| Crystal | Space group | Case | Functional | Result |
|---|---|---|---|---|
| orthorhombic Zr₃NbC₄ (zirconium niobium carbide) | Cmmm, no. 65 | neutral H interstitial, 32-atom supercell | HISS | density of states within about 0.4 eV of the Fermi level 0.172 states/eV per atom |
| monoclinic ordered Ge₂.₅Si₁.₅C₃ | Cm, no. 8 | Al replacing Si (site 3 of 3), 1 in every 9 substituted | r2SCAN | density of states within about 0.4 eV of the Fermi level 0.130 states/eV per atom |
| tetragonal intermetallic Pt₁₂AgZn₃ | P4/mmm, no. 123 | neutral missing Pt atom (site 5 of 5), 32-atom supercell | r²SCAN+SOC | density of states within about 0.4 eV of the Fermi level 0.742 states/eV per atom |
| hexagonal Nb₂W₅C₂N₅ | P6̄m2, no. 187 | P replacing N (site 3 of 3), 6.67% P doping | mBEEF | density of states within about 0.4 eV of the Fermi level 0.326 states/eV per atom |
| hexagonal intermetallic Ti₅Ir₃ | P6₃/mcm, no. 193 | neutral H interstitial, 32-atom supercell | BLYP | density of states within about 0.4 eV of the Fermi level 1.042 states/eV per atom |
| AlBi2Se4 | Pbam | - | SG4 | density of states within about 0.4 eV of the Fermi level 0.348 states/eV per atom |
| Ni3PtSi4 | Pm | - | PBEsol | density of states within about 0.4 eV of the Fermi level 0.280 states/eV per atom; shear modulus (Hill average) 86.29 GPa; Young's modulus (Hill average) 224.4 GPa; energy of mixing from NiSi and PtSi in the Pnma structure 4.080 meV/atom; Poisson's ratio (Hill average) 0.301; longitudinal speed of sound in a polycrystal 6.166 km/s |
| Zr4AsSe3S2 | C2/m | - | r²SCAN+D3(BJ)-ATM | density of states within about 0.4 eV of the Fermi level 0.380 states/eV per atom |
| orthorhombic Y₅PtSe₄ (yttrium platinum selenide) | Fmmm, no. 69 | - | r2SCAN | density of states within about 0.4 eV of the Fermi level 0.525 states/eV per atom |
| CaLaY2Ru | P4/mmm | neutral Ca-on-La antisite, 30-atom cell | BEEF-vdW | density of states within about 0.4 eV of the Fermi level 1.014 states/eV per atom |
| cubic intermetallic ScIrCoIn | F4̄3m, no. 216 | Y replacing Sc, 1 in every 8 substituted | HSE06 | density of states within about 0.4 eV of the Fermi level 0.225 states/eV per atom |
| tetragonal intermetallic Ca₂Ir₃ZnGa₄ | P4̄m2, no. 115 | - | r2SCAN | density of states within about 0.4 eV of the Fermi level 0.433 states/eV per atom |
| monoclinic intermetallic Pd₇Cu₃ | C2/m, no. 12 | neutral H interstitial, 30-atom supercell | SOGGA | density of states within about 0.4 eV of the Fermi level 1.032 states/eV per atom |
| cubic intermetallic MnFe₂Al | F4̄3m, no. 216 | neutral missing Fe atom (next to 4 Fe and 4 Mn), 32-atom supercell | mTASK | density of states within about 0.4 eV of the Fermi level 0.576 states/eV per atom; spin polarisation near the Fermi level -13.12 %; net spin moment of the cell 28.61 μB; largest spin moment on one atom 3.810 μB |
| hexagonal Sc₁₀In₃Te₃ (scandium indium telluride) | P6̄2m, no. 189 | Sn replacing In, 1 in every 6 substituted | HSE12s | density of states within about 0.4 eV of the Fermi level 0.629 states/eV per atom |
| hexagonal Ta₂NbN₃ (tantalum niobium nitride) | P6₃/mmc, no. 194 | - | SCAN | density of states within about 0.4 eV of the Fermi level 0.255 states/eV per atom |
| monoclinic intermetallic Ba₃Au₄Cu₂ | C2/m, no. 12 | Fe replacing Cu, 1 in every 6 substituted | HSE06 | density of states within about 0.4 eV of the Fermi level 0.341 states/eV per atom; spin polarisation near the Fermi level -2.54 %; net spin moment of the cell 3.028 μB; largest spin moment on one atom 3.063 μB |
| InGa3N3As | Cm | Si substituting for N (next to 3 Ga and 1 In), 1 in 12 | r2SCAN | density of states within about 0.4 eV of the Fermi level 0.084 states/eV per atom |
| CsCl-type CoFe | - | In replacing Fe, 1 in every 16 substituted | r2SCAN | density of states within about 0.4 eV of the Fermi level 0.352 states/eV per atom; spin polarisation near the Fermi level -26.87 %; net spin moment of the cell 73.43 μB; largest spin moment on one atom 3.112 μB |
| La2Cu4Zn3In | P-4m2 | neutral Cu vacancy (site 2 of 3), 30-atom cell | r2SCAN | density of states within about 0.4 eV of the Fermi level 0.633 states/eV per atom |
| Sr2PdCu3Sn4 | P-4m2 | neutral Pd-on-Sn antisite (site 2 of 3), 30-atom cell | OFR2 | density of states within about 0.4 eV of the Fermi level 0.439 states/eV per atom |
| tetragonal intermetallic TiAl₃ | I4/mmm, no. 139 | Zn replacing Ti (site 2 of 2), 25% Zn doping | LAK | density of states within about 0.4 eV of the Fermi level 0.426 states/eV per atom |
| orthorhombic intermetallic Mg₁₄YSn | Amm2, no. 38 | Ag replacing Mg (site 4 of 7), 1 in every 42 substituted | HSE06 | density of states within about 0.4 eV of the Fermi level 0.392 states/eV per atom |
| Sr3Zn8Ga3 | C2/m | - | r2SCAN | density of states within about 0.4 eV of the Fermi level 0.379 states/eV per atom |